Calculated properties

Rb2HfBr6 (Fm-3m, No. 225) was studied in PET-MAD-S 1.6 (machine-learned potential) (remark: without LO-TO splitting), where its highest Γ-point phonon frequency equals 207 1/cm.